## rock-salt KF, geometry: r2SCAN
r2SCAN with independent particles and HSE06's gap, at 589 nm results
refractive index (RI): 1.40
n_max − n_min: 0.000
experiment: refractive index 1.363 (at 589 nm)

## α-CsCl, cell and ions relaxed in r2SCAN+rVV10
r2SCAN+rVV10 with independent particles and G0W0's gap, at 589 nm results
refractive index (RI): 1.63
n_max − n_min: 0.000
experiment: refractive index 1.62 (cubic, single crystal, at 2000 nm, 298 K)